Computed values

Formula, Case, Theory, Remark, Ground-state IAO charge of N [e]
Si3N4 on the polar faces of Al0.25Ga0.75N, N atom (bonded to 2 Si at 1.69 to 1.70 Å and 1 Ga at 1.92 Å; 1.1 Å into the amorphous Si3N4 from the interface at the metal face (0001) of Al0.25Ga0.75N) in a stack, HSE06, one small model of the interface, -1.06